Computed values

Ba3ZrRu2O9 [P6_3/mmc] by r²SCAN → Weiss temperature θW 34 K